{"compound": "Sc6Sb2TeI6", "space_group": "P-3m1", "system": "(0001) surface", "method": "DFT (r2SCAN)", "surface energy per unit area [J/m2]": 0.0}
{"compound": "ordered GaTa0.5Nb1.5O6(110) surface", "space_group": "#12", "method": "DFT (r2SCAN)", "remark": "may be polar", "surface energy per unit area [J/m2]": 1.1}
{"compound": "ordered W0.5Mo0.5Se2(11-28) surface", "space_group": "#187", "method": "r²SCAN+rVV10", "surface energy per unit area [J/m2]": 1.1}
{"compound": "SnHgSrBa(321) surface", "space_group": "#216", "method": "DFT (r2SCAN)", "remark": "may be polar", "surface energy per unit area [J/m2]": 0.6}